DFT results

r²SCAN+rVV10 predicts that the etch step (*Si)3SiBr + MeOH(g) → (*Si)3Si(OCH3) + HBr(g) (MeOH replacing Br) on Si(111) with a monolayer of Br (one on each outermost Si atom) (cell area 1.15 nm²) has a d(Si–O) of the new bond in the product of 1.62 angstrom.
r²SCAN+rVV10 gives the reaction O-Si(NCO)3* + H2O → O-Si(NCO)2(OH)* + HNCO (co-reactant's ligand exchange; following O-H* + Si(NCO)4 → O-Si(NCO)3* + HNCO; the grafted Si is bonded to one O of the surface) on α-cristobalite SiO2(101) with 4.9 single silanols per nm² (1.63 nm² cell) a d(Si–O) of the new bond in the product of 1.62 angstrom and a d(H–O) of the new bond in the product of 0.97 angstrom.
r²SCAN+rVV10 gives the etch step (*N)(*O)2Si(NH2) + H2O(g) → (*N)(*O)Si(NH2)(OH) + *OH (H2O breaking the Si-O back bond) on amorphous Si$_{2}$N$_{2}$O with NH$_{2}$, OH and NH surface densities of 1.7, 3.4 and 3.4 nm⁻², respectively (1.18 nm² slab cell, reaction at the Si with starting bonds of 1.63 and 1.64 Å to O and 1.71 and 1.72 Å to N, of which the 1.63 Å one is cleaved) (remark: its edge-sharing tetrahedra may be unusually reactive; one patch of a glass that a learned potential made; one site of one small amorphous model; the surface is metastable, as it has a lower form) a d(Si–O) of the new bond in the product of 1.65 angstrom and a d(O–H) of the new bond in the product of 0.96 angstrom.
r²SCAN+rVV10 predicts that the etch step (*Ge)(*GeH)(*Si)Si(OH) + H2O(g) + H2O(g) → (*Ge)(*Si)Si(OH)2 + *GeH2 + H2O(g) (H2O breaking the Si-Ge dimer bond, with a second H2O as the proton's relay) on Si$_{0.5}$Ge$_{0.5}$(100)-2×1 with one H saturating the dangling bond of each dimer atom (reactant geometry at Si: r(Si–O) = 1.66, r(Si–Si) = 2.36, r(Si–Ge) = 2.40 and 2.46 Å, scissile bond 2.46 Å, A$_{cell}$ = 1.22 nm²) (remark: one random arrangement of the alloy) has a d(Si–O) of the new bond in the product of 1.64 angstrom and a d(Ge–H) of the new bond in the product of 1.53 angstrom.
r²SCAN+rVV10 gives the reaction O-H* + Si2Cl6 → O-Si(SiCl3)Cl2* + HCl (first ligand exchange; SiCl3 = trichlorosilyl) on GaN(0001), with OH on three in four of the top Ga atoms and H$_{2}$O on the rest (1.05 nm² supercell) (remark: the polar slab has an unscreened field) a d(Si-O) of the new bond, product of 1.58 angstrom.
r²SCAN+rVV10 gives the reaction SiH3(NSi2H6) → SiH3* + NSi2H6* (dissociative adsorption) on clean monoclinic HfO$_{2}$ ($\bar{1}$11) surface (cell area 1.31 nm²) a d(Si–O) of the new bond in the product of 1.65 angstrom and a d(N–Hf) of the new bond in the product of 2.15 angstrom.